## Pd2TeSe2 in R-3m, spin-orbit: if heavy
the bands' velocities (r2SCAN, with PBEsol's spin-orbit correction) results
unscreened plasma frequency (r2SCAN, spin-orbit corrected where applicable): 3.73 eV

## Hf2B2N in R-3m, spin-orbit: if heavy
the bands' velocities (r2SCAN, with PBEsol's spin-orbit correction) results
unscreened plasma frequency (r2SCAN, spin-orbit corrected where applicable): 6.11 eV